Calculated properties

HSE06 gives KYSiSe₂S₂ (space group P2₁) an E_form of -1.48 eV/atom.
PET-OMat-S (machine-learned potential) predicts that AlIn3P4 (space group Cmce) has an E_form of 0.00 eV/atom.
PBEsol predicts that RbAuSeS₂ (space group C2/c) has an E_form of -0.46 eV/atom.
PET-MAD-S 1.6 (machine-learned potential) gives intermetallic Au₈In (space group I4/mmm) an E_form of -0.05 eV/atom.
HSE06 gives intermetallic Ta₃V₃FeIr (space group R3) an E_form of -0.16 eV/atom.
HSE06 predicts that titanium molybdenum nitride (TiMo₃N₄) (space group P3m1) has an E_form of -0.70 eV/atom.
optPBE-vdW gives a sheet of SnSbTe3 (space group P21/m) (1 layer) (remark: doubtful: it includes the strain energy of another functional's geometry) an E_form of -0.08 eV/atom.
HSE06 predicts that cobalt chloride (CoCl₃) (space group R3̄) (remark: doubtful: it includes the strain energy of another functional's geometry) has an E_form of -0.82 eV/atom.